{"formula": "tetragonal CsRbVF2Br4", "sg": "I-4m2, tetragonal", "xc": "MS2", "remark": "doubtful: it includes the strain energy of another functional's geometry", "formation energy [eV/atom]": -1.99}
{"formula": "monoclinic Sn3HfSSe7", "sg": "Cm, monoclinic", "xc": "r2SCAN+rVV10", "formation energy [eV/atom]": -0.72}
{"formula": "trigonal intermetallic AgCoCu2Al6", "sg": "P3m1, trigonal", "xc": "PET-OMat-S (machine-learned potential)", "formation energy [eV/atom]": -0.24}
{"formula": "orthorhombic lutetium zinc germanide Lu2ZnGe2", "sg": "Immm, orthorhombic", "xc": "optPBE-vdW", "formation energy [eV/atom]": -0.57}
{"formula": "hexagonal Ti4AuAsO2", "sg": "P-6m2, hexagonal", "xc": "RPA@r2SCAN", "formation energy [eV/atom]": -1.51}
{"formula": "monoclinic sodium indium arsenide NaInAs", "sg": "C2/m, monoclinic", "xc": "PBEsol", "formation energy [eV/atom]": -0.32}
{"formula": "hexagonal zirconium sulfide ZrS", "sg": "P6_3mc, hexagonal", "xc": "LDA", "formation energy [eV/atom]": -1.30}
{"formula": "SrNiPdSi", "sg": "R3m", "xc": "WC", "formation energy [eV/atom]": -0.61}
{"formula": "orthorhombic yttrium scandium aluminum nitride YSc3AlN5", "sg": "Imm2, orthorhombic", "xc": "MACE-MPA-0 (machine-learned potential)", "formation energy [eV/atom]": -1.64}
{"formula": "tetragonal intermetallic Eu2InBi5", "sg": "I4/mmm, tetragonal", "xc": "PBEsol", "remark": "not the ground state", "formation energy [eV/atom]": -0.53}
{"formula": "cubic intermetallic SrPtSn", "sg": "P2_13, cubic", "xc": "AM05", "formation energy [eV/atom]": -0.74}
{"formula": "tetragonal titanium tungsten boride Ti2WB2", "sg": "P4/mbm, tetragonal", "xc": "PBEsol", "formation energy [eV/atom]": -0.70}
{"formula": "tetragonal intermetallic Pt4Ni4Ga", "sg": "I4/mmm, tetragonal", "xc": "r2SCAN", "formation energy [eV/atom]": -0.26}
{"formula": "hexagonal intermetallic TaTi5", "sg": "P6/mmm, hexagonal", "xc": "optB88-vdW", "remark": "doubtful: it includes the strain energy of another functional's geometry", "formation energy [eV/atom]": 0.03}
{"formula": "orthorhombic BiSbO4", "sg": "Cmmm, orthorhombic", "xc": "LDA", "remark": "doubtful: it includes the strain energy of another functional's geometry", "formation energy [eV/atom]": -1.56}
{"formula": "monoclinic iron cobalt silicide FeCo3Si2", "sg": "C2/m, monoclinic", "case": "ordered C2/m structure with 41% unlike-atom pairs", "xc": "HSE06", "remark": "doubtful: it includes the strain energy of another functional's geometry", "formation energy [eV/atom]": -0.17}
{"formula": "rhombohedral Ge4Sb2S7", "sg": "R-3m, rhombohedral", "xc": "rev-vdW-DF2", "formation energy [eV/atom]": -0.35}
{"formula": "tetragonal Mn6C2O", "sg": "P-42_1m, tetragonal", "xc": "HSE06", "remark": "doubtful: it includes the strain energy of another functional's geometry", "formation energy [eV/atom]": -0.01}
{"formula": "monoclinic cobalt vanadium oxide CoVO4", "sg": "P2/c, monoclinic", "xc": "BLYP", "remark": "doubtful: it includes the strain energy of another functional's geometry", "formation energy [eV/atom]": -1.93}
{"formula": "tetragonal iron gold palladium antimonide FeAu4PdSb", "sg": "P4/mmm, tetragonal", "xc": "PBEsol", "remark": "not the ground state", "formation energy [eV/atom]": 0.06}
{"formula": "ScTiAg4", "sg": "P4/mmm", "xc": "PBEsol", "formation energy [eV/atom]": -0.17}
{"formula": "tetragonal Ca2SnS2Se2", "sg": "I4/mmm, tetragonal", "xc": "PBEsol", "formation energy [eV/atom]": -1.05}
{"formula": "monoclinic Hf2Zr2S5Se3", "sg": "Pm, monoclinic", "xc": "TM", "remark": "doubtful: it includes the strain energy of another functional's geometry", "formation energy [eV/atom]": -1.56}
{"formula": "trigonal intermetallic NiCu2In3", "sg": "P3m1, trigonal", "xc": "r2SCAN", "formation energy [eV/atom]": 0.20}